First-principles data

compound & system & functional & remark & result \\
\hline
aqueous cleavage of the Si-C bond of Si(OH)2-CH2 in the ring Si(OH)2CH2(SiH2CH2) (a cluster model of SiC or SiCO) by HF2⁻ & 3 additional explicit H₂O, etchant at 1 mol L⁻¹, associative reaction path & r2SCAN-D4/SMD//B3LYP-D4 & this method missed its lab check & activation free energy at 25 °C (largest rise from the reactants or any earlier minimum) 69.2 kJ mol⁻¹; log₁₀(k_TST/s⁻¹) per bond (25 °C, [etchant] = 1 M) 0.7 \\
hydroxylated wurtzite ZnO(0001), with 5.6 bridging OH per nm² & surface Zn atom (bonded to 4 O; 1.3 Å below the adsorbate-free surface's top heavy atom) beside the adsorbed product of the step O-Sn(OMe)3* + H2O → O-Sn(OH)(OMe)2* + MeOH (earlier: Sn(OMe)4 monomer binds at O-H and loses OMe as MeOH), coverage 0.92 per nm² & r2SCAN ΔSCF on r2SCAN+rVV10 geometries & its lab check passed, but had no case like this; the slab has an unscreened polarization field; the slab's own field lowers the top's lines by roughly 0.2 eV against the substrate's; its calibration, in a metal, may not carry over; the product may have lower forms & binding energy Eb of the zinc 2p3/2 level with respect to the vacuum level of the surface without adsorbates (calibrated to one measured line) 1024.76 eV \\
monoclinic zirconium dioxide & chlorine on the oxygen site adjacent to the zirconium vacancy (ClO–VZr), charge -1, on the O site with 3 Zr at 2.05 to 2.16 Å, atom: Cl with 1 O at 1.67 Å and 2 Zr at 2.94 to 3.25 Å, part of the defect & r2SCAN ΔSCF & such values missed their lab check, which had only other elements & ΔEB(Cl 2p) relative to Cl_O (q = +1) 0.76 eV; Cl 2p initial-state CLS vs. Cl_O (q = +1) 0.92 eV; final-state screening term in ΔEB(Cl 2p) relative to Cl_O(q = +1) -0.16 eV \\
F-covered bixbyite In2O3(111) with 3.4 F atoms per nm² & reaction In(N2H4)* + 3 F* → In vacancy + InF3(N2H4)(g) at a top In atom (originally bonded to 3 O and 3 F), A = 1.78 nm² per surface cell & r2SCAN+rVV10 & not checked against measurements; a state may be metastable & desorption energy (E_des) of the etch product 6.02 eV \\
amorphous form of Ga2O3 & O atom (bonded to 4 Ga; 2.48 Å from the defect) at an O vacancy (charge 0; the missing O was bonded to 3 Ga; nearest metals Ga at 1.6 Å, Ga at 1.7 Å, Ga at 1.8 Å, Ga at 3.2 Å and Ga at 3.4 Å) & r²SCAN & such values missed their lab check; a learned potential made the glass & ¹⁷O quadrupole coupling constant (C_Q) -1.81 MHz; EFG asymmetry parameter η 0.74 \\
amorphous Ga-Zn mixed oxide with a molar Ga-to-Zn ratio of 1:5 & O atom (bonded to 1 Ga and 3 Zn; 3.43 Å from the defect) at interstitial H (charge -1; as a hydroxyl; nearest metals Zn at 2.2 Å, Zn at 2.4 Å, Zn at 2.4 Å, Zn at 2.4 Å and Zn at 2.8 Å) & r²SCAN & not checked against measurements; a learned potential made the glass; it may ionize in a larger cell; metals trap two of the electrons, and in HSE06 such forms are almost never as stable as charge +1; includes a lasting rearrangement of the glass; without the cell's charged background, about 0.2 eV higher per unit of positive charge; with the core hole its sign may differ & ΔEB(O 1s, initial state) with respect to the pristine-film O average 0.50 eV; O 1s binding energy shift in the initial-state approximation, relative to the same atom without the defect 0.10 eV \\
α-cristobalite SiO2(101) surface with 4.9 single silanol groups per nm² & band of the Hf-Cl stretch of Cl bonded to Hf (the higher in wavenumber of 2 such; one mode per cell) at the reacting site after the step Si-O-H* + HfCl4 → Si-O-HfCl3* + HCl (earlier: SiCl4 binds at O-H and loses Cl as HCl, then H2O replaces the grafted group's Cl with OH, releasing HCl (three times)), A_cell = 1.6 nm² & rev-vdW-DF2 & not checked against measurements; the product may have lower forms; less sure, as it couples to atoms that were held & IR band intensity per simulation cell (electric field along the surface normal) 37 km/mol \\
NH2NH on Mo(110) in the presence of preadsorbed acac (2.3 ligands/nm²) & 1.75 nm² cell, acac: acetylacetonate & RPBE//rev-vdW-DF2 & the same calculation in rev-vdW-DF2 missed its lab check on clean surfaces; the layer has a lower arrangement that the search missed; the clean surface's cell may differ in width & ΔΔE_ads vs. clean surface (positive = weaker binding) 0.62 eV \\